crystal	system	theory	remark	result
oxygen vacancy (V_O) close to the interface between amorphous La<sub>2</sub>O<sub>3</sub> and amorphous HfO<sub>2</sub>	z = 3.5 Å into a-La<sub>2</sub>O<sub>3</sub> (z = 0 at interface 1), bonding neighbors: 4 La	HSE06	one site in one model; a metastable level; the glass itself may hold the carrier; includes a wider rearrangement of the stack; not converged with the cell's size; this method missed its lab check; includes rebonding	vertical defect level above the valence band edge of amorphous La<sub>2</sub>O<sub>3</sub>, charge state -1 to 0 3.94 eV; E(q = 0, geometry of q = -1) − E(q = 0, relaxed geometry) 0.64 eV; configuration coordinate displacement ΔQ for the 0/-1 transition 4.2 amu^½ Å
oxygen interstitial close to the amorphous La<sub>2</sub>O<sub>3</sub>/amorphous SiO<sub>2</sub> interface	a-La<sub>2</sub>O<sub>3</sub>, distance to interface 1 = 4.4 Å, q = +2: bonds to 2 La + 1 Si, q = -2: bonds to 2 La + 1 Si	HSE06	one site in one model; a metastable level; includes a wider rearrangement of the stack; the defect moves or rebonds away from this site; its depth differs with its charge; this method missed its lab check; includes rebonding	vertical defect level above the valence band edge of amorphous La<sub>2</sub>O<sub>3</sub>, charge state -1 to -2 2.84 eV; E(q = -2, geometry of q = -1) − E(q = -2, relaxed geometry) 1.74 eV; vertical defect level above the valence band edge of amorphous La<sub>2</sub>O<sub>3</sub>, charge state -2 to -1 -0.07 eV; E(q = -1, geometry of q = -2) − E(q = -1, relaxed geometry) 1.16 eV; configuration coordinate displacement ΔQ for the -1/-2 transition 15.5 amu^½ Å